DFT results

Formula & Symmetry & Case & Functional & Remark & Result \\
\hline
monoclinic IGZO (InGaZnO₄) & P2/m, #10 & hydrogen in an interstitial position, Ga and Zn ordered in rows, charge +1, C1 but nearly Cs symmetry, local vibrational mode: the 3rd highest of 3, a bend or wag of H across its bond to O & DFT (r2SCAN) & may lie within the host's longitudinal optical band & harmonic wavenumber 713 cm-1 \\
a-SiO₂ terminated by OH at an areal density of 4.1 nm⁻² & - & band of the torsion of OH bonded to Si (the lower in wavenumber of 2 such; one mode per cell) at the reacting site after the step O-H* + HfCl4 → O-HfCl3* + HCl, cell area 1.5 nm² & DFT (PBEsol) & such values missed their lab check in r2SCAN+rVV10; one small patch, and a learned potential made the glass; the product may have lower forms; less sure, as it couples to atoms that were held & harmonic wavenumber 468 cm-1 \\
baddeleyite-type hafnium oxide & - & pair made of a carbon atom occupying an oxygen lattice site and a tantalum atom occupying a hafnium lattice site, charge -1, at a 4-fold site of O, C1 symmetry, local vibrational mode: the only one, mainly a stretch of Ta-C & RPBE at r2SCAN's lattice & its lab check passed, but had no case like this & harmonic wavenumber 911 cm-1 \\
monoclinic zirconia & P2₁/c, #14 & pair made of a gallium atom occupying a zirconium lattice site and a nitrogen atom occupying an oxygen lattice site, charge +2, at a 3-fold site of O, C1 symmetry, local vibrational mode: the only one & PBEsol at r2SCAN's lattice & its lab check passed, but had no case like this & harmonic wavenumber 981 cm-1 \\
gaseous SbBr2 & - & name: antimony dibromide & ωB97X-D3(BJ) & - & harmonic wavenumber (mode 1 of 3 in ascending order) 87 cm-1; harmonic wavenumber (mode 2 of 3 in ascending order) 270 cm-1; harmonic wavenumber (mode 3 of 3 in ascending order) 278 cm-1 \\
β-Si3N4(10-10) with 4.5 NH2 and 4.5 NH per nm² & - & band of the antisymmetric N-H stretch of hydrogen-bonded NH2 bonded to Si (6 modes per cell), 1.3 nm² cell & HSE06-D3(BJ) & such values missed their lab check in r2SCAN+rVV10 & harmonic wavenumber (intensity-weighted mean) 3581 cm-1 \\
clean Si(111)-2×2 with adatoms & - & band of the antisymmetric deformation of SiH3 bonded to Si (4 modes per cell) at the reacting site after the step Si2H6(g) → SiH3* + SiH3* (at an adatom and the nearest rest atom (bare Si and bare Si)), 1.5 nm² cell & rev-vdW-DF2 & the product may have lower forms & harmonic wavenumber (intensity-weighted mean) 901 cm-1 \\
gaseous RuH2⁺ & - & quartet, rearranged, cation of: ruthenium dihydride & ωB97X-D3(BJ) & - & harmonic wavenumber (mode 1 of 3 in ascending order) 806 cm-1; harmonic wavenumber (mode 2 of 3 in ascending order) 1457 cm-1; harmonic wavenumber (mode 3 of 3 in ascending order) 3390 cm-1 \\
gaseous CoOCl2 & - & name: dichlorooxocobalt & ωB97X-D3(BJ) & - & harmonic wavenumber (mode 1 of 6 in ascending order) 117 cm-1; harmonic wavenumber (mode 2 of 6 in ascending order) 121 cm-1; harmonic wavenumber (mode 3 of 6 in ascending order) 147 cm-1; harmonic wavenumber (mode 4 of 6 in ascending order) 384 cm-1; harmonic wavenumber (mode 5 of 6 in ascending order) 507 cm-1; harmonic wavenumber (mode 6 of 6 in ascending order) 1002 cm-1 \\
gaseous SOBr & - & name: bromooxosulfur & ωB97X-D3(BJ) & - & harmonic wavenumber (mode 1 of 3 in ascending order) 268 cm-1; harmonic wavenumber (mode 2 of 3 in ascending order) 437 cm-1; harmonic wavenumber (mode 3 of 3 in ascending order) 1210 cm-1 \\
4H-silicon carbide & - & pair made of a scandium atom occupying a silicon lattice site and silicon on the carbon site, 4H polytype, charge 0, C3v symmetry, local vibrational mode: the only one, 2-fold degenerate, in a phonon gap & HSE06 at r2SCAN's lattice & its lab check passed, but had no case like this & harmonic wavenumber 650 cm-1 \\
hydroxylated α-Al₂O₃(0001) surface with 15.3 bridging OH groups per nm² & - & band of the Mo-F stretch of F bonded to Mo (mixed with the bend of OH bonded to two Al; the higher in wavenumber of 2 such; one mode per cell) at the reacting site after the step O-H* + MoF6 → O-MoF5* + HF, cell area 1.4 nm² & r2SCAN+rVV10 & such values missed their lab check in r2SCAN+rVV10; the product may have lower forms & harmonic wavenumber 676 cm-1 \\
clean (0001) surface of ruthenium & - & band of the Mo-F stretch of F bonded to Mo and Ru (mixed with the skeletal bend at Ru bonded to F, Mo and 9 Ru; one mode per cell) at the reacting site after the step MoF6 → MoF5* + F*, cell area 1.0 nm² & DFT (PBEsol) & such values missed their lab check in r2SCAN+rVV10; the product may have lower forms & harmonic wavenumber 501 cm-1 \\
2H-tungsten diselenide & - & pair made of a phosphorus atom occupying a selenium lattice site and hydrogen in an interstitial position, 2H polytype, at the measured lattice, charge 0, C3v symmetry, local vibrational mode: the highest of 4, mainly a stretch of P-H & DFT (PBEsol) & - & harmonic wavenumber 2302 cm-1 \\
GaN(0001) with three NH₂ and one NH₃ per four surface Ga atoms (one adsorbate on each) & - & band of the wag of NH2 bonded to Ga (mixed with the torsion of NH3 bonded to Ga; torsion of NH2 bonded to Ga; the 3rd highest in wavenumber of 3 such; 2 modes per cell), cell area 1.0 nm² & r2SCAN+rVV10 & the slab has an unscreened polarization field & harmonic wavenumber (intensity-weighted mean) 593 cm-1; harmonic wavenumber with D in place of H 429 cm-1 \\
Si₀.₂₅Ge₀.₇₅(001)-(2×1) with all other surface sites capped by H & - & band of the antisymmetric deformation of SiH3 bonded to Si (4 modes per cell) at the reacting site after the step Si2H6(g) → SiH3* + SiH3* (at the two atoms of one dimer (bare Si and bare Si)), cell area 2.5 nm² & DFT (PBEsol) & the product may have lower forms & harmonic wavenumber (intensity-weighted mean) 885 cm-1 \\
Ge(100)-(2×1), with one OH and one H on each dimer, and every OH on the same side of the row & - & band of the rock of CH3 bonded to N (the 2nd highest in wavenumber of 3 such; 3 modes per cell) at the reacting site after the step O-H* + Hf(NMe2)4 → O-Hf(NMe2)3* + HNMe2, 1.3 nm² cell & DFT (PBEsol) & the product may have lower forms & harmonic wavenumber (intensity-weighted mean) 1105 cm-1 \\